Task: estimate the HSE result for Rb4Pa3Si4O17 (C2/m, #12).
Answer: computed smallest direct band-gap energy Eg,dir 0.45 eV